Computed values

the study of adsorption in the RPA (on RPBE's orbitals and r2SCAN's structures) predicts that tetragonal BaO2(0 0 1) surface (sites: 1) has a H2O adsorption energy (RPA) of -0.42 eV.